When Al$_3$Ga$_3$As$_5$P (P3m1) is calculated with PET-OMat-S (machine-learned potential), the volume is 23 Å³/atom. When FeRuBi$_2$O$_6$ (C2/m) (at 1.5 GPa) is calculated with AM05, the volume is 12 Å³/atom.